Calculated properties

Compound	Symmetry	Theory	E<sub>form</sub> [eV atom⁻¹]
Pb2Ca2Sb2Se	I4/mmm	HSE06	-0.60